DFT results

Formula	Case	Method	Remark	Result
otherwise bare Si(001)-(2×1) with one P atom immediately beneath the site	reaction SiH2* → SiH* + H* (decomposition of an adsorbed fragment; the group's H moves to a surface Si atom that is bonded to its site) bridging neighbouring atoms of two dimers in one row (Si and Si), 2.36 nm² slab cell	r²SCAN+rVV10	-	length of the new H-Si bond in the product 1.49 Å
Cl-covered Si(001)-2×1, with one Ge atom just under the site	reaction GeH4(g) + Cl* → H* + GeH3Cl(g) (exchange with a surface group; the two bonds swap partners) at a surface Si atom, 2.36 nm² cell	r²SCAN+rVV10	-	length of the new H-Si bond in the product 1.49 Å
Si(100)-2×1:Cl, with a single Cl on every dimer atom	reaction Cl* + SiHCl3 → H* + SiCl4, lateral cell area: 1.18 nm²	r²SCAN+rVV10	-	length of the new H-Si bond in the product 1.49 Å
otherwise bare Si(001)-(2×1) with one C atom immediately beneath the site	reaction SiH2Cl* → SiHCl* + H* (decomposition of an adsorbed fragment; the group's H moves to a surface Si atom that is three or more bonds from its site, and its Si atom bonds to a surface Si atom that is two bonds from its site) at the two atoms of one dimer (Si-SiH2Cl and Si-Cl), 2.36 nm² slab cell	r²SCAN+rVV10	other bonds change too	length of the new H-Si bond in the product 1.49 Å; length of the new Si-Si bond in the product 2.39 Å